Calculated properties

DFT-HSE06 predicts that an Y substitutional on Al next to the N self-interstitial in aluminium nitride (charge +2, spin 1/2, about C1 symmetry, nucleus: N with 1 N at 1.19 Å, 2 Al at 1.96 to 2.00 Å and 1 Y at 2.42 Å, part of the defect, 1.19 Å from the atom with the most spin) has an isotropic ¹⁴N hyperfine coupling a of 1.84 MHz, an axial ¹⁴N hyperfine coupling b (A∥ = a + 2b) of 17.0 MHz, a quadrupole coupling eQVzz/h of ¹⁴N of 3.39 MHz, a field-gradient asymmetry η of 0.44, a net spin on the atom (in its Voronoi cell) of 0.280 electrons and a net s spin on the atom (in its PAW sphere) of 0.004 electrons.
DD-PBE0 on HSE06 geometries gives a Ca substitutional on Ga next to a Si substitutional on Ga in gallium mononitride (charge +1, spin 1/2, about C1 symmetry, nucleus: N with 4 Ga at 1.93 to 1.96 Å, 2.89 Å from the atom with the most spin) an isotropic ¹⁴N hyperfine coupling a of 3.51 MHz, an axial ¹⁴N hyperfine coupling b (A∥ = a + 2b) of 3.74 MHz, a quadrupole coupling eQVzz/h of ¹⁴N of 0.30 MHz and a net spin on the atom (in its Voronoi cell) of 0.067 electrons.